DFT results

## zinc-blende BP, ε_[001] = +0.8%, uniaxial
r²SCAN results
mean electron effective mass: 0.30 electron masses
observed: unstrained BP (zincblende, F-43m): electron mass 0.67 m_e (300 K)